Ta2O3Cl4 (Pnma) by an optimally tuned hybrid with spin-orbit coupling → calculated band gap 5.8 eV
PdAuCd2 (Fm-3m), wavelength: 633, thickness: 10 by PBEsol → yellowness b* 31, chroma C* 32, share of sunlight that a flat surface absorbs 22 %, transmittance of daylight through a film 10 nm thick 60 %, width of the hyperbolic range of photon energy 0.00 eV, contrast of the reflectance between polarisations at 633 nm 0 points
ilmenite-type MgGeO3 (R-3) by a calculation of effective masses (r2SCAN on HSE06's structure, without spin-orbit coupling) → hole mass in the lightest direction 2.96 mₑ, hole mass in the heaviest direction 4.94 mₑ, holes' distance to the next band at their edge 0.13 eV, electrons' least distance to the next band, among the states near their edge 2.94 eV, holes' least distance to the next band, among the states near their edge 0.01 eV
Li2InAs (Fm-3m) by r2SCAN+rVV10 → formation energy -0.4 eV/atom